Within v2-sregTM, Na2ScBiSe2S2 in P2/m (+1.5% biaxial strain in the (001) plane, other dimensions held) is found to have an orientationally averaged effective hole mass (harmonic average) of 0.443 m_e and a median ħω of optical transitions of 4.304 eV.
Cd5MgSTe5 in Pmm2, #25 was studied in PBEsol+U, where its orientationally averaged effective hole mass (harmonic average) equals 0.193 m_e.
Mg3WN4 in C2/m, #12 was studied in DFT (r2SCAN), where its orientationally averaged effective hole mass (harmonic average) equals 0.789 m_e.
Sr2MgH6 in P-3m1 was studied in WC (remark: doubtful), where its orientationally averaged effective hole mass (harmonic average) equals 0.474 m_e.
K2ZrF4Br2 in I4/mmm, #139 was studied in DFT (r2SCAN) (remark: doubtful), where its orientationally averaged effective hole mass (harmonic average) equals 0.873 m_e.
Al5Sb3Se3 in Pmm2, #25 (+2.4% strain along [010], no Poisson relaxation) was studied in DFT (PBEsol), where its orientationally averaged effective hole mass (harmonic average) equals 0.255 m_e, its E_strained − E_unstrained equals 3.680 meV atom⁻¹ and its σ_uniaxial (tensile > 0) equals 1.762 GPa.
Within DFT (r2SCAN), ordered SrCd0.5Zn0.5OS in P3m1, #156 is found to have an orientationally averaged effective hole mass (harmonic average) of 0.623 m_e, a G_VRH of 29.69 GPa, an isotropic Young's modulus in the Voigt–Reuss–Hill (VRH) scheme of 77.59 GPa, an elastic tensor component C11 of 111.6 GPa and an elastic tensor component C12 of 51.32 GPa.
InGaAl2BP5 in Cm, #8 was studied in vdW-DF2, where its orientationally averaged effective hole mass (harmonic average) equals 0.431 m_e.